formula  space group  case  theory  remark  result
polar orthorhombic HfO₂ (space group 29) with cation-site Sc at 6.25% and compensating O vacancies on 1.56% of the O sublattice  -  fully relaxed Hf₃₀Sc₂O₆₃ supercell, one special quasi-random structure  DFT-LDA  -  orientationally averaged static dielectric constant, clamped cell 21.0; clamped static relative permittivity along a (long axis) 18.8; static dielectric constant along b at fixed strain 22.7; static dielectric constant along the polar c axis at fixed strain 21.4
gas-phase reaction Zr(OEt)4 → Zr(OH)(OEt)3 + C2H4  -  -  CCSD(T)//PBE0-D3(BJ)  not checked against measurements  heat of reaction at 298 K (ΔH, negative if exothermic) 60.3 kJ/mol
C vacancy near the interface of SiO2 on 4H-SiC(11-20)  -  0.8 Å into the 4H-SiC from interface 2, at a site bonded to 1 O + 3 Si, Fermi level at the VBM of 4H-SiC, against graphite  HISS  one site in one model; not checked against measurements  ΔHf (q = -1) 4.49 eV; ΔHf (q = -2) 8.69 eV
amorphous In-Ga-Zn-O (In:Ga:Zn = 4:2:3)  -  O atom (bonded to 2 In and 1 Ga; 2.77 Å from the defect) at interstitial H (charge -1; as H on metal; nearest metals Ga at 1.8 Å, In at 1.8 Å, Zn at 2.5 Å, In at 2.8 Å and Ga at 2.8 Å)  r²SCAN  such values missed their lab check; a learned potential made the glass; usually not the lowest form at this charge  C_Q(¹⁷O) 6.35 MHz; quadrupolar asymmetry parameter ηQ 0.41
isolated system of one neutral rhodium atom and one neutral iodine atom  -  lowest electronic state identified  scalar-relativistic r2SCAN  -  E_HOMO at R = 1.4 Å -5.45 eV; E_HOMO at R = 1.5 Å -5.55 eV; E_HOMO at R = 1.6 Å -5.53 eV; E_HOMO at R = 1.8 Å -5.27 eV; E_HOMO at R = 2 Å -5.02 eV; E_HOMO at R = 2.2 Å -5.19 eV
Sr-doped tetragonal (P42/nmc) ZrO₂ with Sr on 3.12% of cation sites and compensating vacancies on 1.56% of O sites  -  -1% biaxial strain relative to the polar phase's (001) plane, lowest-energy orientation for this phase, one Zr₃₁SrO₆₃ SQS cell  r²SCAN  the same calculation in r2SCAN+rVV10 missed its lab check  orientationally averaged static dielectric constant, clamped cell 56.2; static relative permittivity perpendicular to the film plane, strain held fixed, 4-fold axis lying in the plane 78.5; ε_min^S (static, smallest principal value) 21.3; intermediate principal static dielectric constant (strain-clamped) 58.4; highest principal static k value at fixed strain 88.7
the gas-phase silylation MoO2F2 + Si2H6 → MoO2(SiH3)F + SiH3F  -  -  transition-state theory with Eckart tunneling on PW6B95-D3(BJ)//ωB97X-D3(BJ)  not checked against measurements  log10 of the high-pressure-limit rate constant (cm³ molecule⁻¹ s⁻¹) at 100 °C -30.6; log10 of the high-pressure-limit rate constant (cm³ molecule⁻¹ s⁻¹) at 200 °C -27.2; log10 of the high-pressure-limit rate constant (cm³ molecule⁻¹ s⁻¹) at 300 °C -25.0; log10 of the high-pressure-limit rate constant (cm³ molecule⁻¹ s⁻¹) at 400 °C -23.4
silicon-I  -  substitutional tantalum atom (TaSi), charge 0, spin 1/2, about D2d symmetry, nucleus: Ta with 4 Si at 2.51 Å, part of the defect and with the most spin  PBEsol on HSE06 geometries  transition-metal guests' couplings missed their lab check; the orbital term is left out, and may be large; the isotropic part lacks core polarization  ¹⁸¹Ta anisotropic hyperfine parameter b (A∥ = a + 2b) -34.8 MHz
Nb substituting for one Al atom at a depth of 4.4 Å in Al/Ir-terminated IrAl(110)  -  -  r2SCAN+rVV10 on rescaled rev-vdW-DF2 geometries  the same calculation in rev-vdW-DF2 missed its lab check on pure metals  Nb_Al defect formation energy with chemical potentials from solid Nb and solid Al 1.80 eV
amorphous SiO2 with 4.1 Si-CH3 per nm²  -  etch step (*O)2Si(CH3)2 + H2O(g) → (*O)Si(CH3)2(OH) + *OH (H2O breaking the Si-O back bond), at the Si that starts bonded to O at 1.64, O at 1.65, C at 1.84 and C at 1.85 Å, whose 1.64 Å bond breaks, 1.45 nm² cell  transition-state theory on HSE06-D3(BJ)//r2SCAN+rVV10 with a ωB97M-V cluster correction  r2SCAN+rVV10 missed its lab check on barriers; a higher saddle may lie on the way; may include the release of crowding strain; one patch of a glass that a learned potential made; one site of one small amorphous model  log10 reaction rate (s⁻¹ per free site, from gas, 1 Torr, 25 °C) -18.0; log10 reaction rate (s⁻¹ per free site, from gas, 1 Torr, 250 °C) -9.3; log10 reaction rate (s⁻¹ per free site, from gas, 1 Torr, 600 °C) -4.6; log10 of the rate constant in s⁻¹ for reaction from the adsorbed state at 25 °C -14.3; log10 of the rate constant in s⁻¹ for reaction from the adsorbed state at 250 °C -3.3; log10 of the rate constant in s⁻¹ for reaction from the adsorbed state at 600 °C 2.6
HZO  Pc, No. 7  nitrogen interstitial (Nᵢ), polar orthorhombic phase, Hf and Zr in alternate (001) planes, charge +2, spin 1/2, about C1 symmetry, nucleus: O with 2 Hf at 2.14 to 2.30 Å, 2 Zr at 2.20 to 2.21 Å and 1 N at 2.36 Å, 2.36 Å from the atom with the most spin  DD-PBE0 on HSE06 geometries  -  isotropic part of the ¹⁷O hyperfine tensor -13.1 MHz; uniaxial hyperfine constant b of the oxygen-17 nucleus (A∥ = a + 2b) -6.08 MHz; ¹⁷O nuclear quadrupole coupling e²Qq/h -1.36 MHz; Voronoi spin population of the atom 0.034 electrons
amorphous In-Zn oxide (In:Zn = 1:2)  -  Zn atom (bonded to 4 O; 3.91 Å from the defect) at interstitial H (charge +1; as a hydroxyl; nearest metals Zn at 2.4 Å, Zn at 2.6 Å, Zn at 2.6 Å, Zn at 2.6 Å and Zn at 2.7 Å)  r²SCAN  such values missed their lab check; a learned potential made the glass; the structure isn't a minimum in HSE06  C_Q(⁶⁷Zn) -21.2 MHz; quadrupolar asymmetry parameter ηQ 0.72